Simulation summary

[RPBE//r2SCAN+rVV10] clean Mo(110), reaction Hhfac → hfac* + H* (by O-H scission; Hhfac = hexafluoroacetylacetone (enol)), 1.12 nm² supercell (remark: not checked against measurements): E(adsorbed products) − E(separated reactants), with the surface annealed = -2.29 eV
[RPBE//rev-vdW-DF2] loss of one CH3CH(CH2)CH3 ligand from Al(CH3CH(CH2)CH3)3F* to form Al(CH3CH(CH2)CH3)2F* + CH3CH(CH2)CH3* on the Al-terminated Al3Ti(110) facet (remark: this method puts whole depositions too far uphill): reaction energy for separately adsorbed reactants and products = -0.19 eV
[r2SCAN+rVV10//rev-vdW-DF2] *CH3CHCH2 → *CH3CHCH + *H over Ru(10-11) (remark: not checked against measurements): reaction energy for separately adsorbed reactants and products = -0.41 eV
[rev-vdW-DF2//r2SCAN+rVV10] amorphous TiO2 with 4.1 OH per nm², reaction [C2H5O]* + MoO2Cl2 → Cl* + [C2H5O]MoO2Cl at a full inhibitor layer of ethanol (bound by EtOH + OH* → C2H5O* + H2O; 4.1 per nm²), less one molecule per cell,, 1.46 nm² cell (remark: not checked against measurements; in the adsorbed product the ligand only bridges to the surface; one patch of a glass that a learned potential made): E(adsorbed products) − E(separated reactants) = -1.15 eV
[optB88-vdW//rev-vdW-DF2] the reaction CHCHCO* → C2H2* + CO* on Rh(211) (remark: not checked against measurements): reaction energy for separately adsorbed reactants and products = -0.97 eV
[optB88-vdW//rev-vdW-DF2] the reaction CH2NH2* → CHNH2* + H* on W(110) (remark: not checked against measurements): reaction energy for separately adsorbed reactants and products = -0.35 eV
[RPBE//rev-vdW-DF2] (CH3)3CN(a) → CH3C(CH2)(CH3)N(a) + H(a) on the Si-terminated (10-12) face of TaSi2 (remark: not checked against measurements): reaction energy for separately adsorbed reactants and products = -0.21 eV
[rev-vdW-DF2//r2SCAN+rVV10] a-HfO2 slab with 6.7 surface OH per nm², reaction [CH3S]* + Hf(NMe2)4 → NMe2* + [CH3S]Hf(NMe2)3 (Hf(NMe2)4 = tetrakis(dimethylamido)hafnium) at a full inhibitor layer of methanethiol (bound by MeSH + OH* → CH3S* + H2O; 3.3 per nm²), less one molecule per cell,, 1.19 nm² supercell (remark: not checked against measurements; one patch of a glass that a learned potential made): overall energy change of reaction from isolated reactants to isolated products = 0.22 eV